DFT results

With HSE06, we obtain for free-standing 2H-MoS2 monolayer with N at the S site (remark: a lower bound, as the guest's own compounds aren't counted; not checked against measurements) an E_form of the neutral defect, Mo-rich, N reference: N2 gas of 0.81 eV and an E_form of the neutral defect, S-rich, N reference: N2 gas of 2.27 eV. Calculations on free-standing 2H-WSe2 monolayer with Au at the W site with r2SCAN+rVV10 (remark: not checked against measurements) yield a neutral defect formation energy E_f with respect to fcc gold and bcc tungsten of 5.45 eV. With rev-vdW-DF2, we obtain for Bi on N's site in free-standing monolayer h-BN (remark: depends on the cell's size; not checked against measurements) a formation energy when neutral (from solid Bi and N2 gas) of 6.87 eV. Calculations on Fe adatom on a freestanding 2H-WS2 monolayer with rev-vdW-DF2 (remark: not checked against measurements) yield a formation energy for charge state q = 0, with μ_Fe from body-centered cubic Fe of 3.07 eV. With HSE06, we obtain for an adatom of Na on free-standing monolayer 2H-MoSe2 (remark: depends on the cell's size; not checked against measurements) a formation energy for charge state q = 0, with μ_Na from body-centered cubic Na of 0.12 eV. Calculations on Se-site B in free-standing InSe single layer with HSE06 (remark: a lower bound, as the guest's own compounds aren't counted; not checked against measurements) yield an E_f(q = 0), In-rich, μ_B = μ(α-B) of 3.44 eV and an E_f(q = 0), Se-rich, μ_B = μ(α-B) of 4.73 eV. Calculations on free-standing 2H-MoTe2 monolayer with Cu at the Te site with r2SCAN+rVV10 (remark: a lower bound, as the guest's own compounds aren't counted; not checked against measurements) yield a defect formation energy in the neutral charge state, Mo-rich limit, bulk fcc Cu as the Cu reservoir of 2.67 eV and a defect formation energy in the neutral charge state, Te-rich limit, bulk fcc Cu as the Cu reservoir of 3.00 eV. With HSE06, we obtain for S_Sn defect in a free-standing 1T-SnS2 monolayer (remark: not checked against measurements) a formation energy when neutral (from α-S and α-Sn) of 3.41 eV, an energy of formation when neutral, tin-rich environment of 4.09 eV and an energy of formation when neutral, sulfur-rich environment of 2.05 eV. Calculations on Cl on S's site in free-standing monolayer PdS2 (pentagonal) with HSE06 (remark: a hybrid suits the metal reservoir poorly; not checked against measurements) yield a neutral formation energy with elemental references Cl2 gas and α-sulfur of 0.74 eV.